* NiIrF6 (nickel iridium fluoride) (R-3): r2SCAN+U magnetisation μ0M 0.36 T
* LaScZn2 (Fm-3m): r²SCAN magnetisation μ0M 0.058 T, electron spin polarisation at εF 15 %
* Rb2NaTiBr6 (C2/m): r2SCAN+U+rVV10 magnetisation μ0M 0.037 T
* NaPbMnCl6 (C2): r2SCAN+U+rVV10 magnetisation μ0M 0.20 T